Computed values

low-density a-InGaZnO<sub>4</sub> model with ρ = 4.75 g·cm⁻³, O atom (of a hydroxyl; neighbours Zn at 2.01 Å (which has 4 O), Ga at 2.15 Å (5 O), In at 2.30 Å (5 O); H at 0.993 Å; 0.99 Å from the defect) at interstitial H (charge +1; as a hydroxyl; nearest metals Zn at 2.5 Å, Ga at 2.6 Å, Zn at 2.6 Å, In at 2.6 Å and In at 2.8 Å) by LAK ΔSCF on r2SCAN geometries (remark: a learned potential made the glass; without the cell's charged background, about 0.2 eV higher per unit of positive charge) → ΔBE(O 1s) relative to the O mean in the defect-free film 2.05 eV
cubic Mo [No. 229], step along [010] on the (100) surface, no reconstruction, monolayer-high, from the (301) vicinal surface with 4.7 Å wide terraces by r2SCAN+rVV10 on rescaled PBEsol geometries (remark: this method missed its lab check; not converged with the slab's thickness or the k-mesh) → ledge formation energy per edge repeat unit 60 meV, step line energy 19.1 meV/Å
4H-SiC, vacancy on the C sublattice next to a Ti-for-Si substitution, 4H polytype, charge +1, spin 1/2, on the hexagonal site of C and the quasi-cubic site of Si, about Cs symmetry, nucleus: Si with 4 C at 1.89 to 1.91 Å, 3.37 Å from the atom with the most spin by r2SCAN on HSE06 geometries (remark: the isotropic part lacks core polarization) → Fermi-contact hyperfine coupling a for silicon-29 -12.5 MHz, anisotropic ²⁹Si hyperfine constant b (A∥ = a + 2b) -0.74 MHz
perovskite KNbO3, (001) film at +2% biaxial strain, space group Amm2, pseudocubic axes a ≤ b by GGA-PBEsol (remark: the same calculation in r2SCAN+rVV10 missed its lab check; the cell is polar, so this may be a frozen ferroelectric's response; r2SCAN+rVV10 missed a lab check of how strain shifts anatase's soft mode) → soft-mode frequency along the a axis 280 cm-1, polar soft-mode frequency ω<sub>SM</sub> along b 280 cm-1, soft-mode frequency along the c axis 147 cm-1, Δε<sub>soft</sub>/ε<sub>ion</sub> along a 0.37, Δε<sub>soft</sub>/ε<sub>ion</sub> along b 0.38, Δε<sub>soft</sub>/ε<sub>ion</sub> along c 0.81
reaction Ni(CH2CHCH)(Cp)* → Ni(Cp)* + CH2CHCH* on Al/Ni-terminated NiAl(110) by RPBE//rev-vdW-DF2 (remark: this method puts whole depositions too far uphill) → reaction energy for separately adsorbed reactants and products -0.27 eV
reaction [RuCl2(CO)3]2(g) + 26/3 SiH2I2(g) → Ru2Si3(s) + 13/3 SiI4(g) + 4/3 SiHCl3(g) + 6 CO(g) + 8 H2(g) by ωB97M-V with measured sublimation enthalpies and rev-vdW-DF2's formation energy of the solid (remark: this method missed its lab check) → reaction enthalpy at 298 K -2.96 eV
Si(100)-(2×1) with two H per dimer, one on each dimer atom, reaction [C4H9O3P]H* + HfCl4 → [C4H9O3P]HfCl3* + HCl at a full inhibitor layer of butylphosphonic acid (bound by BuPO3H2 + H* → PC4H10O3* + H2; 5.1 per nm²), 1.18 nm² supercell, gas pressure 10 Pa by transition-state theory on optB88-vdW//r2SCAN+rVV10 (remark: not checked against measurements; a chelated product may be lower; from a constrained structure, not a true saddle; the products lie above the transition state; with estimated vibrations) → log10 of the site-normalised net rate (s⁻¹) at 150 °C, parallel reactions not considered -19.9, log10 of the site-normalised net rate (s⁻¹) at 250 °C, parallel reactions not considered -15.7, log10 of the site-normalised net rate (s⁻¹) at 350 °C, parallel reactions not considered -12.9
C<sub>4</sub>H<sub>6</sub>O<sub>5</sub>(aq), singlet, protonated at alcohol O and carboxyl O ×2; ligand, in any protonation state: L-malate by B3LYP-D4/C-PCM with no outer waters → highest harmonic vibrational frequency 3772 cm-1